| crystal | space group | case | functional | volume [Å³ per atom] |
|---|---|---|---|---|
| MoW$_{5}$ | P4/mmm | - | r2SCAN | 15.9 |
| NiFe$_{2}$Mn | P4/mmm | (001)-plane biaxial strain: -1.6% | MACE-MPA-0 (machine-learned potential) | 11.0 |